[ωB97X-D3(BJ)] the product complex of the gas-phase protolysis NiCp2 + PH3 → Ni(PH2)Cp + CpH, triplet: entropy at 298 K and 1 bar relative to the separated reactants = -109.8 J/(mol K), total Hirshfeld charge on the first reactant's atoms = 0.20 e, net spin population on the first reactant's atoms = 1.82
[LAK on r2SCAN+rVV10 geometries] 2H-phase WS2 (P63/mmc) with 2.08% Te-for-S substitution (dopant concentration 7.7×10²⁰ cm⁻³), bulk layered compound, periodic impurities in the neutral charge state, lattice vectors from r2SCAN+rVV10 before doping, SOC off (remark: the same calculation in HSE06 missed its lab check): calculated change in the band gap on doping (between the host-like band edges) = -0.034 eV
[rev-vdW-DF2] NH3 adsorbed on Ru(0001) precovered with 3.9 C2H5 per nm², 1.02 nm² cell: shortest bond from adsorbate N to surface Ru = 2.21 Å, N-H bond length within the adsorbate = 1.02 Å
[HISS] O vacancy close to the GaN(0001)/Al2O3 interface, 2.7 Å into the amorphous Al2O3 from interface 1, the Ga face, (0001), of GaN against Al2O3, total charge +2, reaction: H in the O vacancy + H on a nearby anion → the vacancy + H2 (remark: one path at one site in one model; not checked against measurements): forward barrier = 0.31 eV, reverse barrier = 0.86 eV, reaction energy (final less initial state) = -0.55 eV
[r2SCAN] CrSi2 (P6222), C40 structure, in tension along [10-10], other stresses relaxed: strain energy (at 15% tensile strain) = 197.1 meV/atom, strain energy (at 16.2% tensile strain) = 220.1 meV/atom, strain energy (at 17.5% tensile strain) = 242.5 meV/atom
[HSE06 (relaxed in HSE06)] O vacancy in amorphous In–Ga–Zn–O with a cation ratio In:Ga:Zn of 4:1:1, Fermi level at the conduction band edge, relative to ½O2 (remark: a learned potential made the glass; not checked against measurements): standard deviation over samples of the lowest formation energy plus long-range migration barrier (charge +2) = 0.27 eV
[HSE06] ZnGaInO4 (P2/m, No. 10), gold substitutional on gallium, Ga and Zn ordered in rows, charge -1, spin 1/2, about Cs symmetry, nucleus: Ga with 5 O at 1.91 to 1.97 Å, 3.12 Å from the atom with the most spin: quadrupole coupling eQVzz/h of ⁶⁹Ga = -15.0 MHz, field-gradient asymmetry η = 0.69, net spin on the atom (in its Voronoi cell) = -0.001 electrons, net s spin on the atom (in its PAW sphere) = -0.001 electrons
[HSE06 on r2SCAN geometries] amorphous InGaO_x (In/Ga = 2/1), H atom (neighbours Ga at 1.57 Å (which has 3 O), In at 2.07 Å (5 O); nearest O at 2.52 and 2.52 Å) at interstitial H (charge -1; as H on metal; nearest metals Ga at 1.6 Å, In at 2.1 Å, In at 2.6 Å, In at 3.2 Å and In at 3.5 Å) (remark: such values missed their lab check, which had only other elements; a learned potential made the glass; usually not the lowest form at this charge): quadrupole coupling C_Q of ²H = 0.082 MHz, field-gradient asymmetry η = 0.19
[r2SCAN+rVV10] β-Si3N4(0001) (NH2: 6.0 nm⁻², NH: 6.0 nm⁻²), band of the bend of NH bonded to two Si (the 3rd highest in wavenumber of 3 such; one mode per cell) at the reacting site after the step N-H* + HfI4 → N-HfI3* + HI, supercell cross-section 1.5 nm² (remark: such values missed their lab check in r2SCAN+rVV10; the product may have lower forms): harmonic wavenumber = 795 cm-1
[LDA] HfO2:(Si,Sn) in the polar Pca2₁ phase, on 6.25% and 6.25% of cation sites respectively, at zero stress, single quasirandom Hf28Si2Sn2O64 supercell without domain walls, tensor axes: 1 long axis, 3 along P (P = 0 in fluorite) (remark: not checked against measurements; the polar phase is strongly distorted): elastic constant C11 = 272 GPa, elastic constant C22 = 408 GPa, elastic constant C33 = 383 GPa, elastic constant C23 = 152 GPa, elastic constant C13 = 84 GPa, elastic constant C12 = 142 GPa
[PBEsol ΔSCF on r2SCAN+rVV10 geometries] hydroxylated wurtzite ZnO(0001), with 5.6 bridging OH per nm², surface O atom (bonded to 2 H and Zn; donating 2 H bonds to F; 0.6 Å above the adsorbate-free surface's top heavy atom) beside reacted NF3 (split into NO (with O from the slab, on O) and 3 × F (on Zn)), coverage 0.92 per nm² (remark: its lab check passed, but had no case like this; the slab has an unscreened polarization field; the slab's own field lowers the top's lines by roughly 0.2 eV against the substrate's; other products may be lower): core-level O 1s binding energy (from the vacuum level of the adsorbate-free surface, calibrated to one measured line) = 536.29 eV, core-level O 1s binding-energy shift (relative to the substrate's own line) = 2.77 eV
[rev-vdW-DF2] CH3C(C)CH2* on Al-terminated D0₂₃ (tI16) ZrAl3(110) (remark: this method missed its lab check): formation energy (against CH4(g) and H2(g)) = 3.76 eV
[r2SCAN] Sb_Si at the coincidence interface of tetragonal MoSi2(110) with wurtzite AlN(000-1) terminated by N, most compressed Si site substituted (one solute per 0.71 nm²), 4:9 commensurate cells, misorientation 0.1°, AlN strains -2.8% and -3.1% (remark: not checked against measurements; an idealized interface, with no sites tried inside the AlN): segregation energy from a substitutional site in bulk MoSi2 (negative if bound) = 0.35 eV
[r2SCAN + harmonic transition-state theory] a C dangling bond (backed by three Si) near the interface of SiO2 on the polar faces of 4H-SiC, 0.8 Å into the 4H-SiC from interface 2, the C face, (000-1), of 4H-SiC against SiO2, total charge 0, reaction: C-H → bare C + H on a nearby anion (remark: one path at one site in one model; the products have a lower arrangement; only H's modes are counted; no tunnelling; the same calculation in HSE06 missed its lab check): kinetic isotope effect on the reverse rate, hydrogen over deuterium (at 125 °C) = 1.3, kinetic isotope effect on the reverse rate, hydrogen over deuterium (at 400 °C) = 1.3
[LDA] an antiparallel bilayer of H-WTe2 on GaS in AbbA CbC stacking, sites lettered from the bottom, anions in capitals, strained to a common lattice (remark: not checked against measurements): valence band maximum relative to the vacuum above = -5.000 eV, conduction band minimum relative to the vacuum above = -3.982 eV
[PBEsol ΔSCF on r2SCAN+rVV10 geometries] H-terminated Si(111) (one H per top-layer Si atom), C atom (in C3H7O; bonded to H, O and 2 C) of reacted acetone (turned into C3H7O (with H from the slab, on Si)), adsorbed at a surface density of 0.87 × 10¹⁴ per cm² (remark: not checked against measurements; other products may be lower): core-level C 1s binding-energy shift (relative to C bonded to O and 2 C in gaseous acetone) = -2.73 eV
[DD-RSH-CAM] ZnMgO2 (Pmc2_1, No. 26), ruthenium in an interstitial position, alloy with an ordered atomic arrangement (remark: a lower state may be missing; this method missed its lab check): lowest stable charge = 0.00 e
[r2SCAN] β-Ga2O3 (C2/m, No. 12), pair made of an iron substitutional on gallium and hydrogen in an interstitial position, Ga site with 6 O ligands, mean bond length 2.00 Å, net spin moment 4 μB when the charge is +2 and 5 μB when it is +1 (remark: the pair isn't bound at some charges): mass-weighted displacement ΔQ between the charge states (+2/+1) = 1.92 amu^½ Å, largest displacement of an atom between the charge states (+2/+1) = 0.16 Å
[PBEsol at r2SCAN's lattice] zincblende InP, pair made of a carbon substitutional on phosphorus and antisite phosphorus on the indium sublattice, charge -1, C3v symmetry, local vibrational mode: the 2nd highest of 6, 2-fold degenerate: harmonic wavenumber (64-site cell, one k-point) = 411 cm-1
[ωB97X-D3(BJ)] transition state of the gas-phase protolysis Pt(CH3)2(cod) + HBr → Pt(CH3)(cod)Br + CH4, singlet path; cod: 1,5-cyclooctadiene: magnitude of the imaginary frequency = 1095 cm-1, Pt-H distance (additional bond between the two reactants) = 1.95 Å, Pt-H Mayer bond order (additional bond between the two reactants) = 0.14, total Hirshfeld charge on the first reactant's atoms = 0.35 e
[r2SCAN on r2SCAN+rVV10 geometries] hydroxylated monoclinic HfO2(-111) slab carrying 2.3 terminal OH groups, 2.3 bridging OH groups and 2.3 H2O molecules per square nanometer of surface, surface Hf atom (bonded to 6 O, and to O of the adsorbate; 1.9 Å below the adsorbate-free surface's top heavy atom) beside reacted hexafluoroacetylacetone (enol) (split into C5HF6O2 (on Hf) and H (on O)), adsorbed at a surface density of 0.76 × 10¹⁴ per cm² (remark: other products may be lower): Bader charge of Hf (ground state) = 2.70 e, Bader charge of Hf (with the core hole, counting its charge) = 2.85 e
[r2SCAN] IrO2 (P4_2/mnm, No. 136), C bound to the Ir vacancy, C coordinated by 3 O: vibrational energy ħω of C in the fixed host (lowest of three modes) = 81 meV, vibrational energy ħω of C in the fixed host (middle of three modes) = 142 meV, vibrational energy ħω of C in the fixed host (highest of three modes) = 144 meV
[r2SCAN] alpha-quartz SiO2, pair made of a zirconium substitutional on silicon and a zirconium substitutional on silicon, minimum-energy configuration at every charge state (remark: the pair may not be bound; not checked against measurements): lowest principal value of the elastic dipole (positive if it expands the crystal) (charge 0) = 5.5 eV, middle principal value of the elastic dipole (positive if it expands the crystal) (charge 0) = 6.2 eV, highest principal value of the elastic dipole (positive if it expands the crystal) (charge 0) = 16.6 eV
[r2SCAN] amorphous In-Zn oxide (In:Zn = 1:5), Zn atom (neighbours O at 1.94, 1.96, 1.96 and 2.11 Å; nearest metal Zn at 2.72 Å; 2.5 Å from the defect) at an O vacancy (charge +2; the missing O was bonded to 4 Zn; nearest metals Zn at 2.1 Å, Zn at 2.4 Å, Zn at 2.5 Å, Zn at 3.1 Å and Zn at 3.2 Å) (remark: such values missed their lab check; a learned potential made the glass; includes a lasting rearrangement of the glass): quadrupole coupling C_Q of ⁶⁷Zn = 20.7 MHz, field-gradient asymmetry η = 0.54